DFT results

| Compound | Symmetry | Functional | Theoretical band gap [eV] |
|---|---|---|---|
| NiCu2Zn | Fm-3m | mBEEF | 0.00 |
| sodium iridium telluride (NaIrTe2) | R3m | PBEsol0 | 1.61 |